Simulation summary

| crystal | symmetry | case | experiment | theory | remark | result |
|---|---|---|---|---|---|---|
| BaSr2Ti3O9 | P-3m1 | +1.6% biaxial strain in the (0001) plane | - | SevenNet-l3i5 (machine-learned potential) | - | strain energy 6.532 meV per atom; mean in-plane normal stress in the tension-positive convention 5.143 GPa |
| alpha-PbO2-type tin(IV) oxide | Pbcn | - | SnO2 (tetragonal, P42/mnm): formation enthalpy -581 kJ/mol (293 K) | HSE06 hybrid DFT | - | formation energy -1.71 eV atom⁻¹ |
| Sr2Co3Ag4 | Fmmm | - | - | GGA-PBEsol | not the ground state | crystallographic density Dx 8.041 g/cm^3; average nearest-neighbor distance ⟨dNN⟩ 2.740 Å; lattice parameter a 5.154 Å; lattice parameter b 9.075 Å; c 13.84 Å; average nearest-neighbor distance at the 8-coordinate Co site 2.659 Å |
| Sc3TeS2 | P-3m1 | -0.75% biaxial strain in the (0001) plane | - | r2SCAN+D3(BJ) | - | lattice parameter a 3.730 Å; c 22.02 Å; crystallographic density Dx 4.088 g/cm^3; average nearest-neighbor distance ⟨dNN⟩ 2.666 Å; minimum first-shell distance around Te 2.869 Å; distance from Te to its farthest first-shell neighbor 2.944 Å |
| Sc3HfN4 | Cmmm | -2% uniaxial strain along [001] | - | optB88-vdW | - | theoretical Eg 0.00 eV |
| Mo3Pt5 | P4/mmm | - | - | DFT-LDA | - | mean density of states in a window of roughly ±0.2 eV centred on EF 0.719 states/eV per atom |
| CsPo | Pbam | - | - | optB88-vdW | - | conduction-band effective mass 0.67 m₀ |
| V5AlC2 | Immm | - | - | r2SCAN meta-GGA | - | V/N 11.4 Å3/atom |
| PdO2F | C2221 | +3% biaxial strain in the (010) plane, other dimensions held | - | GGA-PBEsol | - | mean density of states in a window of roughly ±0.2 eV centred on EF 0.543 states/eV per atom; strain energy 8.994 meV per atom; mean in-plane normal stress in the tension-positive convention 3.519 GPa |
| Mg2CdHgSe4 | I-42m | - | - | GGA-PBEsol | - | lowest q = 0 optical phonon frequency ν_opt (minus sign if imaginary) 35.98 1/cm |
| rock-salt indium monophosphide | Fm-3m | - | - | HSE03 | - | mean density of states in a window of roughly ±0.2 eV centred on EF 0.454 states/eV per atom; ⟨vF⟩ 7.880 10⁵ m/s |
| FeRh2Se4 | P-1 | - | - | DFT-LDA | - | theoretical Eg 0.00 eV |
| ordered Mg3Ga0.5Al0.5 | P4/mmm | - | - | DFT-LDA | doubtful: it includes the strain energy of another functional's geometry | formation energy -0.05 eV atom⁻¹ |
| RuN3O3Br | P63mc | - | - | r2SCAN+D3(BJ) | - | formation energy -0.16 eV atom⁻¹ |
| InAl5As3Bi3 | P3m1 | on the lattice of InAl5As3Sb3 | - | HSE06 hybrid DFT | - | theoretical Eg 0.39 eV |
| hafnium(IV) oxide | Pbcn | -0.75% uniaxial strain along [001] | - | GLLB-SC | doubtful | mh* (harmonic average over directions) 3.648 m₀ |
| TaMn2B4 | Immm | - | - | PET-OMat-S (machine-learned potential) | - | formation energy -0.58 eV atom⁻¹ |
| CdSnZnSe3 | P3m1 | - | - | r2SCAN meta-GGA | - | mean density of states in a window of roughly ±0.2 eV centred on EF 0.095 states/eV per atom |
| MgTaCu4 | F-43m | +1.5% biaxial strain in the (001) plane | - | r2SCAN meta-GGA | - | mean density of states in a window of roughly ±0.2 eV centred on EF 0.637 states/eV per atom; strain energy 3.797 meV per atom; mean in-plane normal stress in the tension-positive convention 3.064 GPa |
| Ga4AlN2Sb3 | R3m | - | - | r2SCAN meta-GGA | - | mean density of states in a window of roughly ±0.2 eV centred on EF 0.137 states/eV per atom |
| CrCo2 | Cmcm | +1% biaxial strain in the (001) plane | - | MEAM (force field) | - | V/N 11.3 Å3/atom |
| Zr2TaCu3 | P4/mmm | - | - | GGA-PBEsol | - | formation energy -0.01 eV atom⁻¹ |
| CsNaBr2 | P4/nmm | +0.75% biaxial strain in the (001) plane | - | mTASK | doubtful | mh* (harmonic average over directions) 1.608 m₀ |
| CaCu6Ga2 | P4/mmm | - | - | LAK | - | theoretical Eg 0.00 eV |